{"compound": "tetragonal ordered PbS₀.₂Te₀.₈", "space_group": "I4/mmm, tetragonal", "system": "(001) in-plane biaxial strain of +2%, no out-of-plane cell relaxation", "method": "PBEsol", "remark": "doubtful", "hole eff. mass (directional harmonic avg.) [m₀]": 0.125}
{"compound": "SrPbHfTiO6", "space_group": "Pmm2", "system": "-3.6% uniaxial strain along [100], other dimensions held", "method": "PBEsol", "average electron effective mass [m₀]": 0.80}